Simulation summary

formula  case  functional  remark  result
hydroxylated m-HfO2(-111) slab with 2.3 singly coordinated and 2.3 bridge-bonded OH groups per nm² of surface  C atom (bonded to 4 C) of intact adsorbed dicobalt hexacarbonyl tert-butylacetylene, coverage 0.76 per nm²  r2SCAN+rVV10  -  lower end of the C–C bond-length range 1.50 Å; largest bond length d(C–C) 1.54 Å; vertical distance above the highest heavy atom of the adsorbate-free surface 4.6 Å
adsorbate-free Pt (111) facet  C atom (in C12H9Co2O6; bonded to 2 C, and to 2 Pt of the surface) of reacted dicobalt hexacarbonyl tert-butylacetylene (split into C12H9Co2O6 (on Pt) and H (on Pt)), coverage 0.94 per nm²  r2SCAN+rVV10  other products may be lower  lower end of the C–C bond-length range 1.41 Å; largest bond length d(C–C) 1.54 Å; distance from C to the nearest surface Pt atom 2.13 Å; longest adsorbate–surface C–Pt bond 2.15 Å; vertical distance above the highest heavy atom of the adsorbate-free surface 1.8 Å